AsCl11 (P-1); r2SCAN+rVV10 shifted to the HSE06 gap; calculated absorption threshold measured from the band-gap energy 0.15 eV; direct absorption edge (α = 10 μm⁻¹) 3.20 eV; direct absorption coefficient at 589 nm 0.00 per μm; ideal solar cell efficiency for a 0.5 μm thick absorber with direct absorption only 9.7 %
Cs3Hg2Br7 (Cmmm); r2SCAN+rVV10 shifted to the HSE06 gap; calculated absorption threshold measured from the band-gap energy 1.06 eV; direct absorption edge (α = 10 μm⁻¹) 3.55 eV; direct absorption coefficient at 589 nm 7.7 per μm; ideal solar cell efficiency for a 0.5 μm thick absorber with direct absorption only 7.7 %